Computed values

LaMg6Zn6 (Immm, #71) by r²SCAN -> phonon energy at which the cumulative resistivity at 77 K reaches 50% of its total 12 meV
Ca3Ni7B2 (R-3m, #166) by r²SCAN -> phonon energy at which the cumulative resistivity at 77 K reaches 50% of its total 18 meV
La3SnO (Pm-3m) by r²SCAN -> phonon energy at which the cumulative resistivity at 77 K reaches 50% of its total 9.6 meV
HfZn2Sn (P4/mmm, #123) by r²SCAN -> phonon energy at which the cumulative resistivity at 77 K reaches 50% of its total 12 meV
LaGa2Al2 (I4/mmm, #139) by r²SCAN -> phonon energy at which the cumulative resistivity at 77 K reaches 50% of its total 12 meV
RhPd4Zn5 (P4/mmm) by r²SCAN -> phonon energy at which the cumulative resistivity at 77 K reaches 50% of its total 11 meV
ScPtIn (P-62m, #189) by r²SCAN -> phonon energy at which the cumulative resistivity at 77 K reaches 50% of its total 7.6 meV
HfRuIrIn (F-43m) by PBEsol + SOC -> phonon energy at which the cumulative resistivity at 77 K reaches 50% of its total 14 meV
Ni3In2Sn (P6/mmm, #191) by PBEsol + SOC -> phonon energy at which the cumulative resistivity at 77 K reaches 50% of its total 15 meV
YIrAl5 (P4/mmm, #123) by r²SCAN -> phonon energy at which the cumulative resistivity at 77 K reaches 50% of its total 16 meV
SrRu2As2 (I4/mmm) by r²SCAN -> phonon energy at which the cumulative resistivity at 77 K reaches 50% of its total 8.9 meV
YTiNi (P4/nmm, #129) by r²SCAN -> phonon energy at which the cumulative resistivity at 77 K reaches 50% of its total 12 meV
NaAu2 (Fd-3m) by r²SCAN -> phonon energy at which the cumulative resistivity at 77 K reaches 50% of its total 6.8 meV
Ti4AuInN2 (P-6m2) by PBEsol + SOC -> phonon energy at which the cumulative resistivity at 77 K reaches 50% of its total 12 meV
Sc3Sb2Te (P63/mmc) by r²SCAN -> phonon energy at which the cumulative resistivity at 77 K reaches 50% of its total 14 meV
La2NiGa10 (I4/mmm, #139) by r²SCAN -> phonon energy at which the cumulative resistivity at 77 K reaches 50% of its total 9.9 meV